Crystal & Functional & Remark & Spacing [Å] \\
\hline
Be(0001)–C(0001) (graphite type) interface & r2SCAN+rVV10 & - & 3.78 \\
Ir(001)–orthorhombic perovskite-structured LaGaO$_{3}$(120) interface & r2SCAN+rVV10 & the interface didn't stay intact & 1.48 \\
Cu(001) on BP(110) (zinc blende structure) & r2SCAN+rVV10 & - & 1.85 \\
Au(001) on TiO2(100) (rutile structure) & r2SCAN+rVV10 & - & 2.52 \\